First-principles data

formula & space group & system & method & remark & E$_{surf}$ [J/m2] \\
\hline
(110) TiWN surface & I4$_{1}$md & slab thickness = 6.0 Å & DFT-LDA & doubtful: it includes the strain energy of another functional's geometry & 3.28 \\
(010) Mg$_{2}$SiO$_{4}$ surface & Fddd & slab thickness = 9.3 Å & HSE06 hybrid DFT & - & 0.78 \\
(010) Rh$_{5}$Sn surface & Cmmm & slab thickness = 5.8 Å & HSE06 hybrid DFT & doubtful: it includes the strain energy of another functional's geometry & 2.50 \\
Ti2Rh & Cmcm & (001) surface, 4.3 Å film & r2SCAN meta-GGA & - & 1.97 \\
(111) Tl$_{2}$ReCl$_{6}$ surface & Fm$\bar{3}$m & slab thickness = 16.9 Å & DFT (PBEsol) & not the ground state & 0.05 \\
(100) AgSbS$_{2}$ surface & Pnma & slab thickness = 12.3 Å & DFT (PBEsol) & - & 0.36 \\
(11$\bar{2}$0) ordered Hg$_{0.25}$Zn$_{0.75}$S$_{0.75}$Te$_{0.25}$ surface & P3m1 & slab thickness = 6.0 Å & DFT-LDA & doubtful: it includes the strain energy of another functional's geometry & 0.38 \\
(001) Nb$_{8}$V$_{2}$Mo surface & C2/m & slab thickness = 10.6 Å & r2SCAN+D3(BJ) & - & 3.17 \\
(100) CaPdAgSi$_{2}$ surface & I$\bar{4}$m2 & slab thickness = 8.4 Å & r2SCAN meta-GGA & - & 1.13 \\
(110) MnFePtNi$_{3}$ surface & P4mm & slab thickness = 5.6 Å & HSEsol & doubtful: it includes the strain energy of another functional's geometry & 1.98 \\
(110) ordered NiGa$_{0.8}$Al$_{0.2}$ surface & P4/mmm & slab thickness = 6.1 Å & r2SCAN meta-GGA & - & 1.33 \\
(10$\bar{1}$0) NiAgCu$_{4}$ surface & P$\bar{3}$m1 & slab thickness = 9.0 Å & r2SCAN meta-GGA & - & 1.45 \\